DFT results

The (01-15) surface plane of Ho4BS3 [R-3m, No. 166] was studied in DFT (r2SCAN), where its surface formation energy equals 0.84 J m⁻².

Within DFT (r2SCAN), the (100) surface plane of NaIrIn5 [P4/mmm, No. 123] is found to have a surface formation energy of 0.70 J m⁻².

The (10-11) surface plane of ScTaN2 [P63/mmc, No. 194] was studied in DFT (r2SCAN), where its surface formation energy equals 2.72 J m⁻².

Within DFT (r2SCAN), the (001) surface plane of Rh2O3(II)-type Al2O3 is found to have a surface formation energy of 1.96 J m⁻². As measured, Al2O3 (phase not stated) has a mean surface energy of 0.905 J/m² (face).

Within DFT (r2SCAN), the (211) surface plane of Fe6Ga2B [Fm-3m, No. 225] is found to have a surface formation energy of 1.88 J m⁻².

The (110) surface of AgZn2GaSe4 [I-42m] was studied in DFT (r2SCAN), where its surface formation energy equals 0.38 J m⁻².

The (411) surface of Ba3Ta4O12 [Im-3m] was studied in DFT (r2SCAN), where its surface formation energy equals 1.23 J m⁻².

The (131) surface plane of NbMo5 [Cmmm, No. 65] was studied in r2SCAN+rVV10, where its surface formation energy equals 3.29 J m⁻².

The (10-17) surface plane of Sc2SbTe [R-3m, No. 166] was studied in r2SCAN+rVV10, where its surface formation energy equals 0.80 J m⁻².

The (001) surface plane of RbAu3In4 [P4/mmm, No. 123] was studied in DFT (r2SCAN), where its surface formation energy equals 0.43 J m⁻².

Within r2SCAN+rVV10, the (100) surface plane of AgAlGeSe4 [I-4, No. 82] is found to have a surface formation energy of 0.73 J m⁻².

Within DFT (r2SCAN), the (10-17) surface plane of CsScTe2 [R-3m, No. 166] is found to have a surface formation energy of 0.27 J m⁻².

Within DFT (r2SCAN), the (11-23) surface of Ta2V3Si [P63/mmc] is found to have a surface formation energy of 2.91 J m⁻².

The (230) surface plane of ordered BeGe0.5Si0.5N2 [Pc, No. 7] was studied in r2SCAN+rVV10 (remark: may be polar), where its surface formation energy equals 2.68 J m⁻².

Within r2SCAN+rVV10, the (010) surface of Mg2CdSeS2 [Cmc21] is found to have a surface formation energy of 0.62 J m⁻².

The (211) surface of MgPt7 [Fm-3m] was studied in DFT (r2SCAN), where its surface formation energy equals 1.92 J m⁻².

Within DFT (r2SCAN), the (31-2) surface plane of SrCaCoN2 [C2/m, No. 12] is found to have a surface formation energy of 0.83 J m⁻².

Within DFT (r2SCAN), the (113) surface of Fe6AlGe [P4/mmm] is found to have a surface formation energy of 2.04 J m⁻².

Within DFT (r2SCAN), the (112) surface plane of tetragonal SrHfO3 is found to have a surface formation energy of 1.51 J m⁻².

The (001) surface plane of ordered Rb0.8Na0.2NbO3 [Pm, No. 6] was studied in DFT (r2SCAN) (remark: may be polar), where its surface formation energy equals 1.05 J m⁻².

Within r2SCAN+rVV10, the (40-1) surface plane of SbAsTe3 [C2/m, No. 12] is found to have a surface formation energy of 0.28 J m⁻².

Within DFT (r2SCAN), the (100) surface plane of Li3Au13 [Amm2, No. 38] is found to have a surface formation energy of 0.95 J m⁻².

Within DFT (r2SCAN), the (100) surface of CdZn3Se4 [P-43m] is found to have a surface formation energy of 0.52 J m⁻².

Within DFT (r2SCAN), the (22-41) surface of LaMg4Cu [P-62m] is found to have a surface formation energy of 0.96 J m⁻².